Simulation summary

When HgCl (I4/mmm) is calculated with HLE17, the mean electron mass is 0.84 m_e.